When gaseous Ir(acac)3 (name: tris(acetylacetonato)iridium) is calculated with binary-encounter-Bethe (BEB) theory on G0W0 levels//ωB97X-D3(BJ) (remark: not checked against measurements), the total electron-impact ionization cross section at 50 eV is 54.0 Å², the total electron-impact ionization cross section at 70 eV is 57.5 Å², the total electron-impact ionization cross section at 100 eV is 56.5 Å², the total electron-impact ionization cross section at 200 eV is 45.6 Å², the total electron-impact ionization cross section at 500 eV is 27.2 Å² and the total electron-impact ionization cross section at 1000 eV is 16.6 Å².
We ran r2SCAN ΔSCF on r2SCAN+rVV10 geometries on an N atom (in C4H12NSi; bonded to 2 C and Si) of the adsorbed product of the step N-H* + SiH2(NEt2)2 → N-SiH2(NEt2)* + HNEt2 on TiN(111), with a full layer of NH in the places of the next N (coverage 1.08 per nm²) (remark: its lab check passed, but had no case like this; an idealized termination; the product may have lower forms) and found that its initial-state part of the N 1s shift (relative to the substrate's own line) is 0.02 eV.